{"formula": "LiMnF3", "sg": "Cc", "xc": "r2SCAN+U", "formation energy per atom [eV/atom]": -3.02}
{"formula": "Zn5(CN2)4(OH)F", "sg": "#44", "xc": "r2SCAN+rVV10", "formation energy per atom [eV/atom]": -0.47}
{"formula": "HgSi2O5", "sg": "#14", "xc": "DFT-r2SCAN", "formation energy per atom [eV/atom]": -2.33}
{"formula": "YAlN2", "sg": "P3121", "xc": "DFT-r2SCAN", "formation energy per atom [eV/atom]": -1.65}
{"formula": "ZnSiTeO6", "sg": "#102", "xc": "DFT-r2SCAN", "formation energy per atom [eV/atom]": -1.75}
{"formula": "ZnMn3O7", "sg": "#148", "xc": "DFT-r2SCAN", "formation energy per atom [eV/atom]": -1.94}
{"formula": "Cu2ZnTiS4", "sg": "I-42m", "xc": "HSEsol", "formation energy per atom [eV/atom]": -0.90}
{"formula": "Fe2Zn", "sg": "#63", "xc": "DFT-r2SCAN", "formation energy per atom [eV/atom]": 0.04}
{"formula": "ZnGaAlSiN4", "sg": "#7", "xc": "r2SCAN+rVV10", "formation energy per atom [eV/atom]": -1.11}
{"formula": "LiZnInAsP", "sg": "Pmm2", "xc": "DFT-r2SCAN", "formation energy per atom [eV/atom]": -0.49}
{"formula": "Sm2Gd2Cu2TiO10", "sg": "P21", "xc": "r2SCAN+U", "formation energy per atom [eV/atom]": -3.04}
{"formula": "Fe5Co4Al", "sg": "#83", "xc": "DFT-r2SCAN", "formation energy per atom [eV/atom]": -0.24}
{"formula": "BiNb3S6", "sg": "#182", "xc": "DFT-r2SCAN", "formation energy per atom [eV/atom]": -1.14}
{"formula": "CaGa2Al2Ti5N10", "sg": "P3m1", "xc": "DFT-r2SCAN", "formation energy per atom [eV/atom]": -1.52}
{"formula": "Ca7Pb6La2Ge6Si3O34", "sg": "#6", "xc": "DFT-r2SCAN", "formation energy per atom [eV/atom]": -2.52}
{"formula": "Ba3CeTe7", "sg": "#44", "xc": "r2SCAN+rVV10", "formation energy per atom [eV/atom]": -1.53}
{"formula": "In3Te4", "sg": "#166", "xc": "optB86b-vdW", "formation energy per atom [eV/atom]": -0.21}
{"formula": "ZrGa2", "sg": "Cmmm", "xc": "DFT-r2SCAN", "formation energy per atom [eV/atom]": -0.62}
{"formula": "ScTe3", "sg": "P21/m", "xc": "DFT-r2SCAN", "formation energy per atom [eV/atom]": -0.79}
{"formula": "Sn4AsSe3", "sg": "R-3m", "xc": "r2SCAN+rVV10", "formation energy per atom [eV/atom]": -0.33}
{"formula": "NbSiB", "sg": "Cmcm", "xc": "DFT-PBEsol", "formation energy per atom [eV/atom]": -0.69}
{"formula": "LiCu4B9C12N9I5", "sg": "#1", "xc": "r2SCAN+rVV10", "formation energy per atom [eV/atom]": -0.70}
{"formula": "Rb4Hf4Ge3O16", "sg": "#160", "xc": "r2SCANh", "formation energy per atom [eV/atom]": -2.73}
{"formula": "MgSi2B2", "sg": "#164", "xc": "r2SCAN+rVV10", "formation energy per atom [eV/atom]": 0.34}
{"formula": "Y2Bi2O7", "sg": "#4", "xc": "DFT-r2SCAN", "formation energy per atom [eV/atom]": -2.32}
{"formula": "NbMoF8", "sg": "Cmmm", "xc": "r2SCAN+U+rVV10", "formation energy per atom [eV/atom]": -3.00}
{"formula": "ScHf3N4", "sg": "#166", "xc": "DFT (LDA)", "formation energy per atom [eV/atom]": -2.20}
{"formula": "C11b NbSi2", "sg": "I4/mmm", "xc": "DFT-r2SCAN", "formation energy per atom [eV/atom]": -0.42, "experiment": "NbSi2 (P6222): formation enthalpy = -134.2 kJ/mol"}
{"formula": "AgHg3", "sg": "#221", "xc": "DFT-r2SCAN", "formation energy per atom [eV/atom]": 0.10}
{"formula": "Ag4CdSn", "sg": "#38", "xc": "DFT-r2SCAN", "formation energy per atom [eV/atom]": 0.00}
{"formula": "Y2Mg3Ru", "sg": "#123", "xc": "DFT-r2SCAN", "formation energy per atom [eV/atom]": -0.21}
{"formula": "MnIrP8", "sg": "#2", "xc": "DFT-PBEsol", "formation energy per atom [eV/atom]": -0.47}